Simulation summary

Compound	Symmetry	Case	Functional	Remark	Result
As⁺ + NH₂⁻ ion-pair channel in electron collisions with gas-phase As(NH₂)	-	-	r²SCAN-D4//ωB97X-D3(BJ)	not checked against measurements; a ground state's spin is unsure; an atom's spin-orbit lowering may be too small	0 K thermochemical threshold energy 12.04 eV
cyclo[C(CH₂CH₃)CH₂CH₂CH₂CH]* → cyclo[C(CH₂CH₃)CH₂CH₂CHCH]* + H* on Al/Ir-terminated IrAl(110)	-	-	r²SCAN+rVV10//rev-vdW-DF2	not checked against measurements	ΔE_rxn (species adsorbed separately) -0.25 eV
LaI2	I4/mmm	r2SCAN structure	LAK	without dispersion, so weakly bound layers or chains may lie too far apart	product of bulk resistivity and electron mean free path for current along a, with constant mean free path 28.1 ×10⁻¹⁶ Ω m²; ρ₀λ product along c (constant mean free path approximation) 973 ×10⁻¹⁶ Ω m²; ρ×λ figure of merit (constant mean free path, from the isotropic average of the conductivity tensor) 41.5 ×10⁻¹⁶ Ω m²
gas-phase dissociation Zn(nBu) → Zn + nBu	-	-	B2GP-PLYP-D3(BJ)//ωB97X-D3(BJ)	not checked against measurements	bond strength (BDE, 0 K) 0.46 eV
Si0.5Ge0.5(100)-(2×1), with one F on each dimer atom	-	etch step H(g) → H (on its neighbour Si), with the surface's Ge-Si parted (the first reaction of H• near the Ge-Si dimer bond of (*Si)2(*SiF)GeF), at a site where one Si atom starts bonded to F at 1.59, Ge at 2.38, Ge at 2.39, Ge at 2.46 Å, 1.22 nm² cell	HSE06-D3(BJ)//r²SCAN+rVV10	not checked against measurements; its electronic state is in doubt; one random arrangement of the alloy	reaction energy with the separated reactants as the zero of energy -1.20 eV
hydroxylated (110) face of rutile SnO₂ with 4.7 terminal OH and 4.7 bridging OH per nm²	-	reaction O-H* + SnCl4 → O-SnCl3* + HCl (first ligand exchange), 1.29 nm² cell	r²SCAN+rVV10	sensitive to the slab's thickness	new Sn-O bond length in the product 2.03 Å
bare Rh(111)	-	Si atom (in C2H6ClSi; bonded to 2 C and Cl, and to Rh of the surface) of reacted SiMe2Cl2 (split into C2H6ClSi (on Rh) and Cl (on Rh)), coverage 1.01 per nm²	PBEsol ΔSCF on r²SCAN+rVV10 geometries	not checked against measurements; other products may be lower	core-level Si 2p3/2 binding-energy shift (relative to Si bonded to 2 C and 2 Cl in gaseous SiMe2Cl2, after adding the adsorbate-free surface's work function) -2.71 eV
GeH₄ + N₂H₄ → GeH₃NHNH₂ + H₂ (gas-phase protonolysis)	-	-	transition-state theory with Eckart tunneling on CCSD(T)//ωB97X-D3(BJ)	the same calculation in ωB97M-V missed its lab check on rates; its basis overbinds saddles with such heavy atoms, so the barrier is probably too low	log₁₀ of the second-order rate constant (cm³ molecule⁻¹ s⁻¹) in the infinite-pressure limit at 100 °C -40.5; log₁₀ of the second-order rate constant (cm³ molecule⁻¹ s⁻¹) in the infinite-pressure limit at 200 °C -34.7; log₁₀ of the second-order rate constant (cm³ molecule⁻¹ s⁻¹) in the infinite-pressure limit at 300 °C -30.8; log₁₀ of the second-order rate constant (cm³ molecule⁻¹ s⁻¹) in the infinite-pressure limit at 400 °C -28.0
acid hydrolysis of the Si–N bond in the silicon nitride cluster model Si(NH₂)₂F-NHSiH₃ by H₃O⁺ in aqueous solution	-	2 further explicit waters, etchant at 1 mol/L, associative path	PBE0-D3(BJ)/SMD//B3LYP-D4	this method missed its lab check	G(INT3, adduct) − G(separated reactants) at 25 °C -56.2 kJ mol⁻¹; free energy of TS4 (2 hydrogen transfers) relative to the isolated reactants at 25 °C -40.9 kJ mol⁻¹; Gibbs free energy of the fourth intermediate (adduct) relative to the separated reactants at 25 °C -101.6 kJ mol⁻¹; Gibbs free energy of the fifth transition state (Si–N bond cleavage) relative to the separated reactants at 25 °C -82.4 kJ mol⁻¹; ΔGPC relative to isolated reactants (T = 25 °C) -118.2 kJ mol⁻¹
Zn(NCO)₂ → Zn(NCO) + NCO (gas phase)	-	-	ωB97M-V//ωB97X-D3(BJ)	not checked against measurements	bond strength (BDE, 0 K) 4.39 eV
the gas-phase protolysis GaF3 + HCl → GaClF2 + HF	-	-	r²SCAN-D4//ωB97X-D3(BJ)	the same calculation in ωB97M-V missed its lab check on activation energies; the saddle lies below the separated products	singlet TS enthalpy relative to isolated reactants (T = 298 K) -50.6 kJ mol⁻¹
one hydrogen atom introduced into the amorphous Ta₅₀N₃₂O₁₈ structure	-	in one cell, at the highest saddle of the easiest endless path, with nearby atoms Ta 1.86, Ta 1.93, Ta 1.96 Å away, without zero-point energy	RPBE on rescaled r²SCAN geometries	not checked against measurements; for H in metallic glasses such barriers are mostly above the measured ones; a learned potential made the glass	activation energy for permeation per atom relative to H₂ gas 0.70 eV; diffusion activation energy 1.13 eV
dissociation of adsorbed SiH₃Cl into adsorbed SiH₃ and Cl on Ni/Si-terminated NiSi(111) at a preadsorbed Si coverage of 2.6 nm⁻²	-	1.16 nm² cell	rev-vdW-DF2	this method missed its lab check on clean surfaces' barriers; the path may rise further; only an estimate, as no saddle converged	reaction barrier measured from the adsorbed reactant 0.47 eV; reverse activation barrier from the separately adsorbed products 1.24 eV; transition-state energy referenced to the vapour-phase reactant 0.14 eV
gaseous OsO	-	name: osmium monoxide	ωB97X-D3(BJ)	a ground state's spin is unsure; lacks the spin-orbit correction	Os–O separation 1.624 Å
film of Al₂O₃ on SiO₂-covered Si(001)	-	Si atom (bonded to 3 Si at 2.37 to 2.38 Å; 0.0 Å from the defect's centre; 0.3 Å into the Si from the Si/SiO2 interface at the channel's lower face) at a Si dangling bond (backed by three Si) (charge -1; 0.3 Å into the Si from the Si/SiO2 interface at the channel's lower face) in a stack	PBEsol ΔSCF on HSE06 geometries	atoms' shifts narrowly missed their lab check; one small model of the interface; the frozen core made Si's shifts 12% too large in test molecules	Si 2p core-level shift relative to the same atom in the defect-free structure -1.21 eV; Si 2p chemical shift due to initial-state effects, relative to the same atom in the defect-free system -0.92 eV; final-state relaxation contribution to the Si 2p BE shift vs. the same atom with no defect -0.29 eV
Ta on the Mo site at the (112)[11̄0] symmetric tilt grain boundary in C11b MoSi₂	-	one solute atom per 0.82 nm²	r2SCAN	not checked against measurements	effect of solute on work of separation, per solute atom, Rice-Wang (positive = cohesion-enhancing, negative = embrittling), ground-state solute site on either fracture surface 0.51 eV; ΔW_sep (solute at its lowest-energy fracture-surface site) 0.10 J m-2; energy to transfer the solute from a substitutional site in bulk MoSi₂ to its most stable site on either fracture surface -0.23 eV
β-Si3N4(0001) with 6.0 NH2 and 6.0 NH per nm²	-	reaction N-H* + GaEt3 → N-GaEt2* + C2H6 (first ligand exchange), 1.50 nm² cell	ωB97M-V//r²SCAN+rVV10 with a CCSD(T) cluster correction	not checked against measurements	energy of adsorption before reaction, with negative values for bound states -1.27 eV; reaction energy from separated reactants to separated products -0.99 eV; ΔE_rxn from the separated reactants to the adsorbed products, prior to desorption -1.31 eV; energy of desorption of the gaseous product 0.31 eV
Si dangling bond backed by two C and one N near the nitrided SiO2/4H-SiC(11-20) interface	-	0.6 Å into the 4H-SiC from interface 1, total charge 0, reaction: Si-H + NH3 → Si-NH2 + H2	HISS	one path at one site in one model; not checked against measurements	energy of the final state relative to the initial state -0.62 eV
gaseous MnMe	-	name: methylmanganese	binary-encounter-Bethe (BEB) theory on Hartree-Fock orbitals with an ωB97M-V threshold	not checked against measurements; Hartree-Fock's electronic state may differ from DFT's; a ground state's spin is unsure	total ionisation cross section σ_ion for 8 eV electrons 0.332 Å²; total ionisation cross section σ_ion for 10 eV electrons 0.812 Å²; total ionisation cross section σ_ion for 12 eV electrons 1.44 Å²; total ionisation cross section σ_ion for 15 eV electrons 2.42 Å²; total ionisation cross section σ_ion for 20 eV electrons 4.01 Å²; total ionisation cross section σ_ion for 30 eV electrons 5.94 Å²
gaseous SiCl2I2	-	name: dichlorodiiodosilane	binary-encounter-Bethe (BEB) theory on Hartree-Fock orbitals with an ωB97M-V threshold	not checked against measurements	total ionisation cross section σ_ion for 70 eV electrons 18.1 Å²; total ionisation cross section σ_ion for 100 eV electrons 16.9 Å²; total ionisation cross section σ_ion for 200 eV electrons 12.6 Å²; total ionisation cross section σ_ion for 500 eV electrons 7.02 Å²; total ionisation cross section σ_ion for 1000 eV electrons 4.16 Å²
IrSi (iridium monosilicide)	Pnma, #62	carbon trapped by the silicon vacancy, C next to 4 Ir, including the vacancy's formation, C taken from CH4 with release of H2, removed Si referred to the pure element	r²SCAN+rVV10 on rescaled r²SCAN geometries	not checked against measurements	dissolution energy neglecting zero-point vibrations 5.45 eV; impurity solution energy after r2SCAN zero-point correction 4.87 eV
an O vacancy with added 2 H near the interface of amorphous Al2O3 on amorphous InGaZnO4	-	1.4 Å into the amorphous Al2O3 from interface 2	HSE06	one site in one model; the passivant doesn't stay bonded at the defect; includes a wider rearrangement of the stack; an unsure charge correction; this method missed its lab check	+4/+2 trap level above the valence band edge of amorphous InGaZnO₄ 2.48 eV
surface reaction CH₂CCH_ads → CH₂C_ads + CH_ads over Ru(0001)	-	-	harmonic transition-state theory on r²SCAN+rVV10//rev-vdW-DF2	the same calculation in rev-vdW-DF2 missed its lab check on barriers	log10 of the forward rate constant in s⁻¹ at 200 °C 4.6; log10 of the forward rate constant in s⁻¹ at 300 °C 6.0; log10 of the forward rate constant in s⁻¹ at 400 °C 7.0; log10 of the reverse rate coefficient in s⁻¹ per surface site at 300 °C, for unit coverages of the reacting species 0.5
Cu₂O(100) with 5.6 bridging OH/nm² (model of native copper oxide)	-	reaction O-H* + RuCpEt(CO)2 → O-RuEt(CO)2* + CpH (RuCpEt(CO)2 = dicarbonyl(cyclopentadienyl)(ethyl)ruthenium), 1.43 nm² cell, gas at 10 Pa	transition-state theory on HSE06-D3(BJ)//r²SCAN+rVV10	r2SCAN+rVV10 missed its lab check on sticking probabilities; a higher saddle may lie on the way	log10(net TOF / s⁻¹) at 150 °C, without competing reactions -10.6; log10(net TOF / s⁻¹) at 250 °C, without competing reactions -8.9; log10(net TOF / s⁻¹) at 350 °C, without competing reactions -7.7; log10(net TOF / s⁻¹) at 450 °C, without competing reactions -6.9
Co(0001): BH₂OC(CH₃)(CHC(CH₃)(O))* -> BHOC(CH₃)(CHC(CH₃)(O))* + H*	-	-	r²SCAN+rVV10//rev-vdW-DF2	the same calculation in rev-vdW-DF2 missed its lab check	reaction barrier measured from the adsorbed reactant 0.44 eV; transition-state energy referenced to the vapour-phase reactant -1.46 eV
gaseous Sb(vinyl)2	-	name: divinylantimony	ωB97M-V without VV10//ωB97X-D3(BJ)	not checked against measurements	electronic contribution to the mean static polarizability 14.8 Å3
α-quartz SiO2	P3221	P on Si's site next to interstitial O, charge 0, spin 1/2, about C2 symmetry, nucleus: Si with 4 O at 1.60 to 1.64 Å, 4.04 Å from the atom with the most spin, mean of 2 alike	PBEsol on HSE06 geometries	the isotropic part lacks core polarization	²⁹Si Fermi contact term 0.28 MHz; b(²⁹Si) (A∥ = a + 2b) -0.24 MHz
amorphous InGaZnO4	-	O atom (bonded to 2 In, 1 Ga and 1 Zn; 2.03 Å from the defect) at an O vacancy holding two H (charge +2; as one H on metal and a hydroxyl; the missing O was bonded to 2 Ga and 1 Zn; nearest metals Ga at 2.0 Å, Zn at 2.1 Å, Ga at 2.5 Å, Ga at 3.1 Å and In at 3.4 Å)	LAK on r²SCAN geometries	such values missed their lab check; a learned potential made the glass; the sign means little, as η is near 1	¹⁷O quadrupolar coupling constant C_Q -2.00 MHz
hydroxylated α-Al2O3(0001), with 15.3 bridging OH per nm²	-	C atom (in C3H7Cl2Si; bonded to 2 H and 2 C) of the adsorbed product of the step O-H* + Si(nPr)Cl3 → O-Si(nPr)Cl2* + HCl, coverage 0.73 per nm²	r²SCAN+rVV10	the product may have lower forms	d(C–H) 1.09 Å; minimum C–C bond length 1.52 Å; length of the longest carbon–carbon bond 1.53 Å; perpendicular height above the outermost heavy atom of the adsorbate-free substrate 2.9 Å
BeHfSi	P6₃/mmc, #194	r2SCAN structure	HSE06 + Boltzmann transport with a constant mean free path	the same calculation in r2SCAN missed its lab check; a component's sign depends on the scattering that is assumed	weak-field ordinary Hall coefficient at 295 K with the magnetic field along the a axis -1.24 ×10⁻¹⁰ m³/C; ordinary Hall coefficient R0 in the low-field limit (T = 295 K, H ∥ c, negative for electrons) -24.0 ×10⁻¹⁰ m³/C; orientationally averaged weak-field ordinary Hall coefficient at 295 K -8.82 ×10⁻¹⁰ m³/C
Pt (platinum)	-	W–vacancy complex (W_Pt–Vac_Pt), in the lowest form on its migration path	RPBE	the same calculation in PBEsol missed its lab check	relaxation volume ΔV_rel -7.2 Å3
2H-MoS2	P63/mmc	Sr on Mo's site	DD-RSH-CAM	-	shortest Sr–S bond length, q = 0 2.63 Å; distance of the Sr atom from the lattice site, charge 0 0.33 Å; shortest Sr–S bond length, q = -1 2.67 Å; distance of the Sr atom from the lattice site, charge -1 0.02 Å; shortest Sr–S bond length, q = -2 2.66 Å; distance of the Sr atom from the lattice site, charge -2 0.02 Å